Si42.86N57.14 glass, Cd substituting for Si (CdSi), mean over sites, Fermi level at the valence band's top, against hcp Cd and Si by DFT-r2SCAN (remark: the same calculation in HSE06 failed its lab check in oxides; a learned potential made the glass) → defect formation enthalpy in charge state -1 6.35 eV, defect formation enthalpy in charge state -2 6.99 eV